r2SCAN run on triclinic Ge5SSe2Te2 (No. 1), Cm order with 40% unlike pairs finished: energy relative to the Cm ordering with 0% unlike pairs = 0.507 meV per atom